Computed values

We ran r2SCAN+D3(BJ)-ATM on the (110) face of cubic Li2CaGe [Fm-3m] (d_slab = 13.9 Å) (remark: doubtful) and found that its workfunction is 2.8 eV.